Compound  Space group  Theory  Result
La1 N1 O2 Ti1  I212121  DFT (r2SCAN)  O 2p orbital occupancy per atom 4.9; oxygen 2p band centre (filled states only, valence band top at zero) -3.33 eV; N 2p orbital occupancy per atom 4.0; nitrogen 2p band centre (filled states only, valence band top at zero) -1.96 eV
Bi2 In1 Li1 Rb2  Ibam  r2SCAN+rVV10  principal EFG component V_zz at the Bi site -52.2 ×10²¹ V/m²; EFG asymmetry (Bi) 0.23; magnitude of the Bi quadrupole coupling constant 533 MHz; maximum bismuth nuclear quadrupole resonance (NQR) frequency 88.4 MHz
Cl2 Np1 O1  Immm  r2SCAN+rVV10 shifted to the HSE06 gap  index of refraction for a-polarized light (589 nm) 2.03; refractive index n along [010] at λ = 589 nm 1.96; index of refraction for c-polarized light (589 nm) 1.83
F1 Fe1 O1  I41/a  r2SCAN+U  electron effective mass m_n* (density of states) 7.4 m₀; conduction band effective density of states N_c at room temperature 5.1e+20 cm^-3; gap to the next-higher conduction band in the same spin channel 0.00 eV; hole effective mass 3.0 m₀; m_h* (DOS) 3.1 m₀; effective density of states at the valence band edge at room temperature 1.4e+20 cm^-3
La2 Mg9 Y1  R-3m  DFT (r2SCAN)  ω_p 3.23 eV; rms electron group velocity at E_F 3.75 ×10⁵ m/s; ρ·λ 18.9 ×10⁻¹⁶ Ω m²; ω_p,min 3.17 eV; maximum plasma energy ħω_p 3.25 eV; resistivity × MFP along the best axis 18.6 ×10⁻¹⁶ Ω m²
Ag4 Al2 Zn1  R-3m  DFT (r2SCAN)  ΔH_f 0.02 eV/atom
Ag1 Li1 Te2 Tl2  Ibam  r2SCAN+rVV10 shifted to the HSE06 gap  long-wavelength refractive index 3.29; ε_inf 10.8; refractive index n (λ = 589 nm) 4.41; long-wavelength birefringence 0.121; refractive-index anisotropy at 589 nm 0.356; direct absorption edge (α = 1 μm⁻¹) 1.80 eV
La2Pd6Ga  R-3m  DFT (r2SCAN)  volume per atom 19.1 Å^3/atom